Computed values

cubic K₃TlF₄ (No. 221) by r²SCAN-L => volume 20 Å³ per atom